Computed values

crystal  system  functional  result
cubic diamond (carbon)  interstitial boron  HSE  d_min(B–C), q = +1 1.32 angstrom
4H-silicon carbide  silicon-site boron, on the 2b site with 4 C neighbours at a mean 1.89 Å  HSE  d_min(B–C), q = 0 1.74 angstrom; B off-site displacement, q = 0 0.03 angstrom